First-principles data

## ZnSnO$_{3}$ in the amorphous state, reaction Sn-O + NH3 → Sn-NH2 + H-O of one molecule with one Sn-O bond, at a representative 2.06 Å Sn–O bond, with the attacked Sn coordinated by 6 O, and the leaving O by 2 Zn and 2 Sn at 91°, 98° and 104° to that bond
r2SCAN+rVV10 results
remark: not checked against measurements; a learned potential made the glass; other bonds change too; the search is unsure in glasses with a metal; includes a lasting rearrangement of the glass
reactant complex energy with respect to the isolated molecule and the empty glass: 1.33 eV

## a-SiC:H (42 at.% H, Si$_{40}$C$_{44}$H$_{60}$), reaction Si-C + CH3OH → Si-OCH3 + H-C of one molecule with one Si-C bond, one representative site: d(Si–C) = 1.86 Å, attacked Si neighbors 1 H + 3 C, leaving C neighbors 4 Si, ∠Si–C–Si = 95°, 104°, 109° from this bond
r2SCAN on r2SCAN+rVV10 geometries results
remark: not checked against measurements; the glass is a bond-switching model
reactant complex energy with respect to the isolated molecule and the empty glass: 0.85 eV